First-principles data

## baddeleyite-type HfO2, Br substitutional on O (Br_O), charge state +2, total spin 1/2, O site with CN = 3 (avg. O–Hf 2.08 Å), point group ≈ C1
PBEsol on HSE06 geometries results
remark: this charge is never the stable one
net spin on all the Br atoms: 0.29 electrons
net spin on all the Hf atoms: 0.01 electrons
net spin on all the O atoms: 0.70 electrons